At the DD-PBE0 on HSE06 geometries level, the Ca-Sc pair (CaGa–ScGa) in wurtzite gallium mononitride (charge 0, spin 1/2, about C1 symmetry, nucleus: Ga with 4 N at 1.92 to 1.96 Å, 1.96 Å from the atom with the most spin, the lower in isotropic coupling's size of 2 such) shows a quadrupole coupling eQVzz/h of ⁶⁹Ga of 21.2 MHz and a net spin on the atom (in its Voronoi cell) of -0.007 electrons.